r2SCAN+D3(BJ) predicts that ordered SnS1.5Se0.5 in P-1, triclinic (remark: doubtful) has an effective mass of electrons of 0.38 mₑ.

GGA-PBEsol gives Al4GeSb2Se in I-42m, tetragonal (at the lattice parameters of Ga4GeSb2Se) an effective mass of electrons of 0.12 mₑ.

GGA-PBEsol gives VRbN2 in Fd-3m, cubic (at the lattice parameters of CsVN2) an effective mass of electrons of 0.20 mₑ.

mBJ predicts that SnGe2SiO8 in Cmmm (-1.6% uniaxial strain along [010]) has an effective mass of electrons of 0.32 mₑ.

rev-vdW-DF2 predicts that Al2IBr in C2/m (on the lattice of Ga2IBr) (remark: doubtful: the gap is so narrow that the bands may be inverted) has an effective mass of electrons of 0.52 mₑ.

vdW-DF-cx predicts that ordered Ge0.5Si0.5O2 in Fdd2, orthorhombic (uniaxial [001] strain of +1.5%) has an effective mass of electrons of 0.56 mₑ.

r²SCAN predicts that Sc2Sr3O6 in I4/mmm, tetragonal has an effective mass of electrons of 1.31 mₑ.

HSE12s predicts that MgTe in R-3m, rhombohedral has an effective mass of electrons of 0.38 mₑ.